Calculated properties

Within HSE06 on r2SCAN geometries, an O atom (bonded to 1 In and 3 Zn; 3.80 Å from the defect) at interstitial H (charge -1; as a hydroxyl; nearest metals Zn at 2.4 Å, Ga at 2.4 Å, Zn at 2.7 Å, In at 3.1 Å and In at 3.3 Å) in amorphous InGaZnO4 (remark: such values missed their lab check; a learned potential made the glass; metals trap two of the electrons, and in HSE06 such forms are almost never as stable as charge +1; includes a lasting rearrangement of the glass) is found to have a quadrupole coupling C_Q of ¹⁷O of 3.09 MHz.